With HSE, we obtain for BaSbF₇ (space group P1̄, no. 2) a calculated minimum direct band gap of 5.66 eV, a calculated band gap including spin-orbit coupling of 5.66 eV and a calculated direct band gap with SOC of 5.66 eV.
Calculations on CsKV₂Cl₈ (space group R3̄, no. 148) with HSE yield a calculated minimum direct band gap of 3.60 eV.